First-principles data

Formula; Symmetry; System; Method; E_vac − EF [eV]
orthorhombic Pt₅Pd₄Fe; Cmmm, #65; (0 1 0) facet; r²SCAN; 5.03